formula  case  functional  remark  result
non-crystalline Si₃N₄ functionalized with NH₂ at 4.3 groups/nm² and NH at 4.3 groups/nm²  O atom (bonded to C, and to Si of the surface) of intact adsorbed butanal, at a coverage of 0.86/nm²  r²SCAN ΔSCF on r²SCAN+rVV10 geometries  not checked against measurements; one small patch, and a learned potential made the glass; the surface is metastable, as it has a lower form; at best metastable, as a reacted form is lower  core-level O 1s binding-energy shift (relative to O bonded to C in gaseous butanal) -3.09 eV; initial-state part of the O 1s shift (relative to O bonded to C in gaseous butanal) -1.42 eV; final-state (screening) part of the O 1s shift (relative to O bonded to C in gaseous butanal) -1.67 eV
a-InGaZnO₄ obtained at a quenching rate of 270 K ps⁻¹  O atom (neighbours Ga at 1.88 Å (which has 4 O), Ga at 1.89 Å (4 O), Ga at 2.01 Å (4 O); 2.16 Å from the defect) at an O vacancy holding one H (charge +1; as H on metal; the missing O was bonded to 2 In and 2 Ga; nearest metals Ga at 1.8 Å, In at 2.1 Å, Ga at 2.3 Å, In at 2.5 Å and In at 3.6 Å)  r²SCAN ΔSCF  not checked against measurements; a learned potential made the glass; without the cell's charged background, about 0.2 eV higher per unit of positive charge  ΔBE(O 1s) relative to the O mean in the defect-free film 0.72 eV
amorphous SiO₂ with a surface Si-CH₃ density of 4.1 nm⁻²  O atom (bonded to C and Al, and to Si of the surface) of intact adsorbed AlMe2(OiPr), at a coverage of 0.69/nm²  PBEsol ΔSCF on r²SCAN+rVV10 geometries  not checked against measurements; one small patch, and a learned potential made the glass  O 1s BE shift (ref. O bound to C and Al in DMAI vapor) 1.04 eV
amorphous HfO₂ sandwiched between two W(110) electrodes  O atom (bonded to 1 Hf at 2.04 Å and 3 W at 2.09 to 2.16 Å; 1.2 Å outside the electrode's outer plane) in a stack  PBEsol ΔSCF on r²SCAN geometries  atoms' shifts narrowly missed their lab check; one small model of the interface; the stack has a lower, rebuilt form; the shift's zero is unsure by a few tenths of an eV  oxygen 1s binding energy minus its average over the amorphous HfO₂ region 3 to 5.5 Å away from the metal 1.00 eV; initial-state O 1s binding-energy shift, referenced to the average in the a-HfO₂ at 3–5.5 Å from the metal 1.38 eV; final-state (relaxation) component of the O 1s chemical shift referenced to the mean peak position in amorphous HfO₂ at 3 to 5.5 Å from the metal -0.38 eV